Simulation summary

half-Heusler ScAuSn; DFT-r2SCAN; calculated minimum direct band gap 1.44 eV
Ge2 Mn6 Sn4 Zr1 (P6/mmm); DFT-r2SCAN; magnetization M 0.00 Bohr magnetons per atom
Ca3Bi (Pm-3m); DFT-PBE; ρ 4.10 g cm⁻³; signed distance to the hull of all other phases (positive above) 107 meV per atom; cohesive energy (E_coh) 2.54 eV atom⁻¹; DOS(E_F) 0.80 per eV per atom
KYO2 (R-3m); r2SCAN+rVV10; ρ 4.20 g cm⁻³; signed distance to the hull of all other phases (positive above) -155 meV per atom; cohesive energy (E_coh) 5.80 eV atom⁻¹
As4 Ca1 Na2 Zn3 (P2_1/m); DFT-HSE06; calculated E_gap 0.00 eV
Ga1 I4 K1 (P2_1/c); HSEsol; magnetization M 0.00 Bohr magnetons per atom
ZrCoSn (P-62m), no spin; DFT-r2SCAN; modulus of rigidity (G) 72 GPa; Young's modulus 187 GPa
Na1 S4 Sc1 Sn1 (Pmma); DFT-r2SCAN; mean atomic volume 23.5 Å³ per atom